Formula; System; Theory; Remark; C_Q (e²qQ/h) of ¹⁷O [MHz]
low-density a-InGaZnO4 (ρ = 5.53 g/cm³); "O atom (bonded to 2 In and 2 Zn; 3.34 Å from the defect) at an O vacancy holding one H (charge +1; as H on metal; the missing O was bonded to 3 Ga and 1 Zn; nearest metals Ga at 2.1 Å, Zn at 2.2 Å, Ga at 2.4 Å, Ga at 2.5 Å and Ga at 3.1 Å)"; HSE06 on r2SCAN geometries; "such values missed their lab check; a learned potential made the glass; the structure isn't a minimum in HSE06"; 2.61